First-principles data

[MACE-MPA-0 (machine-learned potential)] WCo4Al (P-3m1), Fe substituting for Co (site 2 of 3), 1 in 24: substitutional energy = -0.03 eV
[optB88-vdW] Nb2IrSi2 (P4/mbm), (1 0 0) surface, 6.1-Å-thick slab (remark: doubtful: it includes the strain energy of another functional's geometry): surface energy γ = 2.31 J m⁻²
[DFT (PBEsol)] ZrNiSi (Pnma): mean density of states in a window of roughly ±0.4 eV centred on EF = 0.483 states/eV per atom
[PBEsol+U] VO (P4/nmm), (001) surface, 8.9 Å film (remark: doubtful: it includes the strain energy of another functional's geometry): surface energy γ = -1.24 J m⁻²
[hybrid DFT (HSE06)] Cu3ScAl2SiSe8 (P-4): calculated electronic band gap = 2.71 eV
[DFT (r2SCAN)] HgZnS2 (Pna21), point defect As_S (site 1 of 2), 1 in every 16 substituted: substitutional energy = 2.16 eV
[hybrid DFT (HSE06)] Hf3ZrRh2 (P4/mmm), neutral point defect V_Hf (13-fold site), 24-site supercell, all Δμ = 0 relative to the elemental phases (remark: doubtful: it includes the strain energy of another functional's geometry): E_form = 2.48 eV
[HSE06+D3] Hf4S5SeTe2 (Pm), sheet, 2 layers (remark: doubtful): valence band maximum below the vacuum level = 5.28 eV
[MACE-MPA-0 (machine-learned potential)] ZrNi2Cu (I4/mmm), (100) surface, 5.7 Å film: surface energy γ = 1.68 J m⁻²
[DFT (r2SCAN)] FeCo2B (Pnma), (0 1 0) surface, 6.5-Å-thick slab: work function = 4.11 eV
[PET-OMat-S (machine-learned potential)] Sr4Sn2Sb3P (Cm): average volume per atom = 34.0 Å³ per atom
[DFT (r2SCAN)] TaNbC2 (R3m), neutral Nb vacancy, 28-atom cell: mean density of states in a window of roughly ±0.4 eV centred on EF = 0.239 states/eV per atom
[HISS+SOC] BaCu2In (R-3m): mean density of states in a window of roughly ±0.2 eV centred on EF = 0.483 states/eV per atom, average band velocity magnitude at EF = 6.180 10⁵ m/s
[DFT (PBEsol)] Mg2LaAs2, (10-11) film, about 10 Å thick (on the ordered crystal's own axes), with P for the outermost As: ⟨dNN⟩ = 2.640 angstrom, separation of the outermost nuclei along the surface normal = 8.885 angstrom, substituent–host nearest-neighbor distance in the film = 2.468 angstrom
[DFT (PBEsol)] Sr2MgS2I2 (I4/mmm): C33 = 60.96 GPa, C44 = 11.46 GPa, maximum zone-centre vibrational frequency of the computational cell = 402.6 cm⁻¹, polycrystalline Poisson's ratio ν (Hill average) = 0.288, longitudinal sound velocity vl (polycrystalline) = 3.870 km s⁻¹, vt (polycrystal) = 2.110 km s⁻¹
[MACE-MPA-0 (machine-learned potential)] orthorhombic lanthanum lutetium oxide: average volume per atom = 14.6 Å³ per atom
[mBEEF] Sc4AuAg2In (R-3m), neutral Au vacancy, 32-atom cell, from the pure elements (remark: doubtful: it includes the strain energy of another functional's geometry): E_form = 3.00 eV
[MACE-MPA-0 (machine-learned potential)] SrPtGa3 (Cmcm): VRH shear modulus G = 22.16 GPa, Hill Young's modulus EH = 58.08 GPa, polycrystalline Poisson's ratio ν (Hill average) = 0.310, longitudinal sound velocity vl (polycrystalline) = 3.219 km s⁻¹, vt (polycrystal) = 1.688 km s⁻¹, θD from elastic constants = 203.7 K
[hybrid DFT (HSE06)] Fe2Co3Pt5 (P4/mmm), (1 1 0) surface, 7.6-Å-thick slab (remark: doubtful: the cells may be in different spin or electronic states, so their differences needn't come from the stated change): mean density of states in a window of roughly ±0.2 eV centred on EF = 0.329 states/eV per atom, spin polarization P close to the Fermi level = -30.91 %, maximum spin magnetic moment on a single atom = 3.553 μ_B
[DFT (r2SCAN)] KRhTe2 (R3m): VRH shear modulus G = 24.42 GPa, Hill Young's modulus EH = 62.19 GPa, C11 = 96.84 GPa, C12 = 35.34 GPa, C13 = 25.54 GPa
[PBEsol+SOC] fergusonite lanthanum orthoniobate, point defect Ru_Nb, 1 in every 4 substituted: total magnetic moment per cell = 1.03 μ_B, maximum spin magnetic moment on a single atom = 0.627 μ_B, largest orbital moment magnitude on any atom = 0.029 μ_B
[DFT (r2SCAN)] HgZnSeTe (Pmn21), (1 1 0) surface, 7.7-Å-thick slab: surface energy γ = 0.35 J m⁻²
[DFT (r2SCAN)] HfTe5 (hafnium pentatelluride) (Cmcm), point defect Bi_Hf, 1 in every 6 substituted (remark: doubtful: it includes the strain energy of another functional's geometry): substitutional energy = 3.43 eV
[hybrid DFT (HSE06)] Hf3TiC2N2 (C2/m): mean density of states in a window of roughly ±0.4 eV centred on EF = 0.203 states/eV per atom